Pnma NiSi(111) on P-3m1 HfS2(0001) by r2SCAN+rVV10 with HSE06 band edges (remark: this method failed a lab check: a barrier's change between two metals on one substrate) → φ$_{Bn}$ 0.27 eV, φ$_{Bp}$ 1.58 eV
crystalline W$_{3}$AlN$_{4}$ gate electrode on a-ZrO$_{2}$, with 4.5 O/nm² at the interface by r2SCAN with HSE06 band edges (remark: a learned potential made the glass; doubtful) → φ$_{Bp}$ 3.824 eV
divanadium carbide/AlGaN$_{2}$(000-1) by r2SCAN with HSE06 band edges (remark: this method failed its lab check) → φ$_{Bn}$ 1.39 eV, φ$_{Bp}$ 2.79 eV
trichromium silicide/aluminum phosphide (001) by DFT (r2SCAN) → interface energy per unit area 1.70 J/m2
yttrium monoselenide/In$_{2}$AsP(110) by DFT (r2SCAN) → interface energy per unit area -0.16 J/m2
NiSi on SiGe(001) by DFT (r2SCAN) → interface energy per unit area 1.49 J/m2
substitutional As on the Ge site at the NiGe(010)/Ge(001) interface, 2D concentration of 1.55×10¹⁴ atoms per cm² by DFT (r2SCAN) (remark: an idealized interface; this method failed its lab check) → energy difference ΔE (Ge site in the bulk-like region of NiGe minus main interfacial site) 0.20 eV
thallium/indium arsenide (001) by r2SCAN with HSE06 band edges (remark: this method failed a lab check: a barrier's change between two contacts on one III–V crystal; this method failed a lab check: a barrier's change between two nitrides or other such compounds on Si or Ge) → φ$_{Bn}$ -0.18 eV, φ$_{Bp}$ 0.43 eV
amorphous Al0.7Mg0.3O1.35 on GaAs by r2SCAN with hybrid band edges (remark: a learned potential made the glass; this method failed its lab check) → conduction-edge offset (Al$_{0.7}$Mg$_{0.3}$O$_{1.35}$ relative to GaAs) 2.121 eV, valence-edge offset (barrier for holes) 3.603 eV
beryllium oxide (10−10)/aluminum(111) interface by r2SCAN+rVV10 (remark: this method failed a lab check: a work of adhesion's change between two substrates) → work of interfacial separation per unit area 0.41 J/m2, interfacial work of adhesion (bounded above by 2γ of the metal) 0.41 J/m2, Young's contact angle 127 deg
cadmium germanium arsenide (101)/cadmium silicon arsenide (101) heterostructure, coincidence cell 2 by r2SCAN+rVV10 with HSE06 band edges (remark: not checked against measurements) → VBO (CdGeAs$_{2}$ relative to CdSiAs$_{2}$) 0.28 eV, CBO (CdGeAs$_{2}$ relative to CdSiAs$_{2}$) -0.72 eV
film of vanadium monoboride (111) on potassium bromate (11-20) by r2SCAN+rVV10 (remark: this method failed a lab check: work of separation) → interface separation energy 5.36 J/m2